Simulation summary

Within r2SCAN+rVV10, AuAl2TiS5 (No. 156) (remark: the magnetic order is undecided) is found to have a max. atomic moment of 0.53 Bohr magnetons, a magnetic polarization J of 0.05 T, a Fermi-level spin polarization magnitude of 59 % and an energy gain of the FM state over the most stable alternative spin configuration of 0.0 meV per magnetic atom.
Ba6Ni3Sc2IrO18 (No. 166) was studied in HSE06 (remark: the magnetic order is undecided), where its max. atomic moment equals 1.20 Bohr magnetons and its magnetic polarization J equals 0.00 T.
Within r²SCAN, Au2IrO3 (Pm) is found to have a max. atomic moment of 0.41 Bohr magnetons, a magnetic polarization J of 0.01 T and a Fermi-level spin polarization magnitude of 4 %.
AgNiFeSnO5 (No. 29) was studied in r2SCAN+U, where its max. atomic moment equals 3.72 Bohr magnetons, its magnetic polarization J equals 0.00 T and its energy gain of the FM state over the most stable alternative spin configuration equals -158 meV per magnetic atom.